{"formula": "rhombohedral Pt₄Ru", "sg": "R-3m", "xc": "LDA", "density of states within about 0.2 eV of the Fermi level [states/eV per atom]": 1.400}